DFT results

hydrogen-terminated Si(110) surface, reaction SnCl4(g) + H* → SnCl3* + HCl(g) (exchange with a surface group; the two bonds swap partners) at a surface Si atom, lateral cell area of 1.25 nm² by transition-state theory on HSE06-D3(BJ)//r²SCAN+rVV10 with a ωB97M-V cluster correction (remark: not checked against measurements) → log10 of the reaction rate per free site in s⁻¹ from the gas at 1 Torr and 400 °C -11.2, log10 of the reaction rate per free site in s⁻¹ from the gas at 1 Torr and 600 °C -8.1, log10 of the reaction rate per free site in s⁻¹ from the gas at 1 Torr and 800 °C -6.1, log10 of the reaction rate per free site in s⁻¹ from the gas at 1 Torr and 1000 °C -4.7, log10 of the rate constant in s⁻¹ from the adsorbed state at 400 °C -2.9, log10 of the rate constant in s⁻¹ from the adsorbed state at 600 °C 0.7
α-cristobalite SiO2 cut along the (101) plane and hydroxylated to 4.9 Q³ Si–OH groups per nm², etch step (*O)2SiF2 + MeOH(g) → (*O)SiF2(OCH3) + *OH (MeOH breaking the Si-O back bond; once the site has reacted with 1 HF), 1.63 nm² slab model by transition-state theory on HSE06-D3(BJ)//r²SCAN+rVV10 (remark: r2SCAN+rVV10 missed its lab check on barriers; a higher saddle may lie on the way) → log10 of the reaction rate per free site in s⁻¹ from the gas phase at 1 Torr and 250 °C -4.1, log10 of the reaction rate per free site in s⁻¹ from the gas phase at 1 Torr and 600 °C -2.0, log10 of the rate constant in s⁻¹ for reaction from the adsorbed state at 25 °C -9.1, log10 of the rate constant in s⁻¹ for reaction from the adsorbed state at 250 °C -0.3, log10 of the rate constant in s⁻¹ for reaction from the adsorbed state at 600 °C 4.4